Simulation summary

Within HSE06 on r2SCAN geometries, a Zn atom (bonded to 4 O at 1.90 to 2.02 Å) in amorphous form of InGaZnO₄ (melt-quench model no. 6, without defects) (remark: such values missed their lab check; a learned potential made the glass) is found to have a ⁶⁷Zn quadrupole coupling C_Q (eQV_zz/h) of 25.5 MHz.